Sr3Pd3Zn (space group Cmcm)
functional: DFT-r2SCAN
Im ε_inter at ħω = 0.5 eV: 57
Im ε_inter at ħω = 0.75 eV: 50
Im ε_inter at ħω = 1 eV: 32
Im ε_inter at ħω = 1.25 eV: 19
Im ε_inter at ħω = 1.5 eV: 13
Im ε_inter at ħω = 2 eV: 9.8

Na3PtH4 (space group Cmcm)
functional: DFT-r2SCAN
Im ε_inter at ħω = 3 eV: 1.4
Im ε_inter at ħω = 5 eV: 1.8

CsTbCdCl6 (space group P312)
functional: r²SCAN+rVV10
electron effective mass in the ab plane: 0.70 m₀
conduction-band effective mass along c: 1.4 m₀

BaCaMgSe3 (space group Cmcm)
functional: DFT-HSE06
calculated VBM–CBM gap: 2.82 eV